Calculated properties

DFT (LDA) run on tetragonal CeNiGe3 [I4mm] finished: shear modulus = 44 GPa, Young's modulus = 116 GPa
DFT (r2SCAN) run on rhombohedral Sc7O3N4 [R3] finished: net magnetic moment = 0.00 μB/atom
DFT (r2SCAN) run on hexagonal BeB12H12 [P6_2] finished: formation energy = -0.18 eV/atom
r²SCAN+U run on rhombohedral CoAl3O6 [R3], (01-12) face, NM calculation finished: surface energy = 1.93 J/m2
DFT (r2SCAN) run on orthorhombic SmCoGe2 [Cmcm], (150) face finished: work function = 4.10 eV
r²SCAN+rVV10 run on orthorhombic Ga4AsPS3 [Pca2_1] finished: formation energy = -0.65 eV/atom
DFT (r2SCAN) run on tetragonal NaCa2YO4 [I-42m] finished: density = 3.87 g/cm³, energy above competing phases = 14 meV/atom, cohesive energy = 5.71 eV/atom
DFT (r2SCAN) run on Sr16PbBi7PtSc7O48 [P-1], (1-10) surface finished: surface energy = 1.17 J/m2
DFT (r2SCAN) run on monoclinic Rh2Ge3O9 [C2/c] finished: formation energy = -1.38 eV/atom
r²SCAN+rVV10 run on orthorhombic Na2SbOF5 [Pmn2_1] finished: net magnetic moment = 0.00 μB/atom
DFT (r2SCAN) run on monoclinic BeSc2SiO6 [P2_1/c] finished: formation energy = -3.25 eV/atom
DFT (r2SCAN) run on rhombohedral AgInO2 [R-3m], NM calculation finished: density = 7.97 g/cm³, states at Fermi level = 0.042 per eV per atom
DFT (r2SCAN) run on tetragonal ordered Cd0.2Zn0.8Se [I-4] finished: bulk modulus = 62 GPa
DFT (r2SCAN) run on Cs6Cu12ScTi2Mo2ReTe8Se12S4 [C2] finished: bulk modulus = 19 GPa
DFT (r2SCAN) run on monoclinic Ca5Y4Ge10 [Pm], (001) face finished: surface energy = 0.53 J/m2
learned potential, on a structure that it relaxed and DFT didn't run on orthorhombic Ca3AlAs3 [Pnma], (100) face finished: adsorption energy of Cl by a learned potential, on a structure that it relaxed and DFT didn't = -1.88 eV, adsorption energy of CO by a learned potential, on a structure that it relaxed and DFT didn't = -0.35 eV, adsorption energy of Cl less that of CO by a learned potential, on a structure that it relaxed and DFT didn't = -1.53 eV
DFT (r2SCAN) run on orthorhombic Nb3Co2NiSi3 [Pnma], (011) face finished: work function = 4.40 eV
r²SCANh run on Y7MnSc4N12 [Cm] finished: density = 5.38 g/cm³, energy above competing phases = 93 meV/atom
DFT (r2SCAN) run on AgInSiSe4 [I-4], (211) surface finished: surface energy = 0.38 J/m2
HSE06+D3 run on hexagonal Pb3CdI8 [P6_3mc] finished: net magnetic moment = 0.00 μB/atom
r²SCAN+rVV10 run on orthorhombic Be4W2H12C3O8F4 [Cmc2_1] finished: net magnetic moment = 0.00 μB/atom
DFT (r2SCAN) run on orthorhombic PdB [Cmcm], (010) face, slab: large finished: adsorption energy of CO by r2SCAN = -0.84 eV
DFT (r2SCAN) run on orthorhombic Li2GeSe3 [Cmc2_1] finished: formation energy = -0.90 eV/atom
hybrid DFT (HSE06) run on tetragonal Ag2MgO4 [I4_1/a] finished: computed least direct gap = 2.37 eV, computed band gap with spin-orbit coupling = 2.38 eV